Calculations on W (single atom) / free-standing pristine 1L InSe with RPBE on r2SCAN+rVV10 geometries (remark: not checked against measurements; a trap on the path costs more to leave) yield an energy barrier for passing through the monolayer from the landing site of 0.26 eV. With r2SCAN+rVV10, we obtain for one Na atom on suspended single-layer 1T-HfS₂ with a closest-spaced pair of V_S, one per face (remark: not checked against measurements) an energy barrier for passing through the monolayer from the landing site of 2.55 eV and an energy barrier for passing through the monolayer from its lowest-energy site of 2.57 eV. Calculations on a single Na atom on unsupported monolayer hexagonal BN with one B vacancy at 6% equibiaxial tensile strain with r2SCAN+rVV10 (remark: not checked against measurements; leaving the opening costs more) yield an energy barrier for passing through the monolayer from the landing site of 1.53 eV. With rev-vdW-DF2 on r2SCAN+rVV10 geometries, we obtain for one Sn atom on defect-free freestanding single-layer 1T-TiS₂ (remark: not checked against measurements) an energy barrier for passing through the monolayer from the landing site of 4.25 eV.